Computed values

[DFT (r2SCAN)] tetragonal Ta4NiPt in P4/mcc: single-crystal elastic constant C11 = 370 GPa, single-crystal elastic constant C12 = 200 GPa, single-crystal elastic constant C13 = 142 GPa, single-crystal elastic constant C33 = 456 GPa, single-crystal elastic constant C44 = 108 GPa, single-crystal elastic constant C66 = 83.5 GPa
[DFT (r2SCAN)] monoclinic MnZrS3 in P21/m: size of the Zr NMR quadrupolar coupling C_Q = 21.9 MHz, highest pure quadrupole resonance frequency of zirconium = 6.25 MHz
[r2SCAN+U] rhombohedral CdMn(CO3)2 in R-3: shear modulus G = 41.5 GPa, E-modulus = 110 GPa, Poisson coefficient = 0.33, D_calc = 4.38 g cm⁻³, bulk modulus −V(∂P/∂V) = 103 GPa, universal anisotropy index A^U = 0.99
[DFT (r2SCAN)] monoclinic Nb2NiS5 in C2/m: cell volume per atom = 18.3 Å^3/atom
[DFT (r2SCAN)] tetragonal ScMg2Zr in P4mm: single-crystal elastic constant C11 = 119 GPa, single-crystal elastic constant C12 = 12.8 GPa, single-crystal elastic constant C13 = 41.0 GPa, single-crystal elastic constant C33 = 78.2 GPa, single-crystal elastic constant C44 = 64.5 GPa, single-crystal elastic constant C66 = 21.1 GPa
[r2SCAN+rVV10] orthorhombic InSb3 in Amm2: imaginary part of the interband dielectric function at 3 eV = 13, imaginary part of the interband dielectric function at 5 eV = 6.5
[DFT (r2SCAN)] ScPd2Pt5 in I4/mmm: unscreened Drude plasma frequency ħω_p = 4.39 eV, smallest principal Drude plasma energy ħω_p = 3.09 eV, plasmonic quality factor −ε_1/ε_2 at 633 nm = 0.41, total solar absorptance of an opaque surface = 30 %, visible light transmittance of a 10 nm film = 15 %, hyperbolic bandwidth = 0.00 eV
[DFT (r2SCAN)] orthorhombic MgIrPtB in Amm2: volume-normalised absorption cross-section of a small spherical particle in water over 400–700 nm = 16 μm²/μm³, volume-normalised absorption cross-section of a small spherical particle in water over 700–1350 nm = 6.3 μm²/μm³